Calculated properties

PET-OMAD-S+D3(BJ) (machine-learned potential) predicts that triclinic C6H12S2 (P-1) has a volume per atom of 9 Å³ per atom.

GGA-PBEsol gives tetragonal TaTi2W5 (P4_2/mmc) a volume per atom of 16 Å³ per atom.